Calculated properties

[Cu(C2H8N2)2(H2O)2]²⁺(aq) (octahedral, doublet, ligand bound by 4 amine N; ligand, in any protonation state: ethylenediamine) was studied in ωB97M-V/SMD//B3LYP-D4 with no outer waters, where its IAO charge on Cu equals 1.30 e, its mean intrinsic atomic orbital charge per ethylenediamine ligand equals 0.32 e, its mean IAO partial charge on the H₂O ligands equals 0.03 e, its most positive H atomic charge (IAO) equals 0.416 e and its unpaired spin population on the Cu atom equals 0.67.

Within ωB97M-V/SMD//B3LYP-D4 with no outer waters, [Cu(C3H4N2)2(H2O)4]²⁺(aq) (octahedral, doublet, ligand bound by 2 ring N, protonated at ring N ×2; ligand, in any protonation state: pyrazole) is found to have an IAO charge on Cu of 1.41 e, a mean intrinsic atomic orbital charge per pyrazole ligand of 0.14 e, a mean IAO partial charge on the H₂O ligands of 0.08 e, a most positive H atomic charge (IAO) of 0.441 e and an unpaired spin population on the Cu atom of 0.76.

[Cu(H2PO2)(H2O)5]⁺(aq) (octahedral, doublet, ligand bound by 1 O; ligand, in any protonation state: hypophosphite) was studied in ωB97M-V/SMD//B3LYP-D4 with no outer waters, where its IAO charge on Cu equals 1.45 e, its sum of IAO partial charges over the atoms of the H2PO2 ligand equals -0.74 e, its mean IAO partial charge on the H₂O ligands equals 0.06 e, its most positive H atomic charge (IAO) equals 0.440 e and its unpaired spin population on the Cu atom equals 0.80.

[Cu(C2H7NO)(OH)] in water (linear, singlet, ligand bound by 1 amine N, protonated at alcohol O; ligand, in any protonation state: ethanolamine) was studied in ωB97M-V/SMD//B3LYP-D4 with no outer waters, where its IAO charge on Cu equals 0.66 e, its intrinsic atomic orbital charge on the ethanolamine ligand equals 0.16 e, its intrinsic atomic orbital (IAO) charge of the hydroxo ligand equals -0.82 e and its most positive H atomic charge (IAO) equals 0.410 e.

[Cu(C3H4N2)(H2O)5]²⁺(aq) (octahedral, doublet, ligand bound by 1 ring N, protonated at ring N; ligand, in any protonation state: pyrazole) was studied in ωB97M-V/SMD//B3LYP-D4 with no outer waters, where its IAO charge on Cu equals 1.45 e, its intrinsic atomic orbital charge on the pyrazole ligand equals 0.15 e, its mean IAO partial charge on the H₂O ligands equals 0.08 e, its most positive H atomic charge (IAO) equals 0.442 e and its unpaired spin population on the Cu atom equals 0.78.

Within ωB97M-V/SMD//B3LYP-D4 with no outer waters, [CuF(H2O)5]⁺(aq) (octahedral, S = 1/2) is found to have an IAO charge on Cu of 1.48 e, an IAO charge on the F ligand of -0.82 e, a mean IAO partial charge on the H₂O ligands of 0.07 e, a most positive H atomic charge (IAO) of 0.440 e and an unpaired spin population on the Cu atom of 0.80.

Within ωB97M-V/SMD//B3LYP-D4 with no outer waters, [Cu(H2O)6]²⁺(aq) (octahedral, S = 1/2) is found to have an IAO charge on Cu of 1.49 e, a mean IAO partial charge on the H₂O ligands of 0.09 e, a most positive H atomic charge (IAO) of 0.442 e and an unpaired spin population on the Cu atom of 0.81.

Within ωB97M-V/SMD//B3LYP-D4 with no outer waters, [Cu(NH3)3(OH)]⁺(aq) (square planar, doublet) is found to have an IAO charge on Cu of 1.34 e, an IAO fragment charge averaged over the NH3 ligands of 0.15 e, an intrinsic atomic orbital (IAO) charge of the hydroxo ligand of -0.79 e, a most positive H atomic charge (IAO) of 0.366 e and an unpaired spin population on the Cu atom of 0.66.